Computed values

formula & space group & case & method & remark & result \\
\hline
2L-WSe$_{2}$ on 1L-MoSe$_{2}$ (AbA BaB AcA stacking, lettered from the bottom) & - & registry given bottom first, anions in caps, strained to a shared lattice constant a & rev-vdW-DF2 with spin-orbit coupling & not checked against measurements & layer 2 character of the conduction-band minimum (bottom layer = 1) 43 %; layer 3 character of the conduction-band minimum (bottom layer = 1) 11 % \\
GeAsSe & Pnna, no. 52 & boron substituting for selenium & G₀W₀@r2SCAN + r2SCAN+rVV10 relaxation energies & not converged with the cell's size; not checked against measurements & (+1/0) donor level above the valence band 0.57 eV \\
amorphous phase of In-Ga-Zn-O with 1:3:6 cation stoichiometry & - & Zn atom (bonded to 4 O; 3.01 Å from the defect) at interstitial H (charge -1; as H on metal; nearest metals Zn at 1.6 Å, Zn at 1.7 Å, Ga at 2.3 Å, Zn at 2.9 Å and Zn at 3.0 Å) & LAK on r2SCAN geometries & such values missed their lab check; a learned potential made the glass; usually not the lowest form at this charge & ⁶⁷Zn NQCC (C_Q) 19.7 MHz \\
complexation reaction [In(C$_{2}$H$_{8}$N$_{2}$)(H$_{2}$O)$_{4}$]³⁺ + C$_{2}$H$_{8}$N$_{2}$ = [In(C$_{2}$H$_{8}$N$_{2}$)$_{2}$(H$_{2}$O)$_{2}$]³⁺ + 2 H$_{2}$O in water & - & ligand, in any protonation state: ethylenediamine & DLPNO-CCSD(T)/CBS//B3LYP-D4 plus ωB97M-V/SMD solvation with no outer waters & the same calculation in ωB97M-V/SMD missed its lab check; the method's mean absolute error on like measurements is 9.5 log units & decadic logarithm of the complexation constant at 25 °C 16.0 \\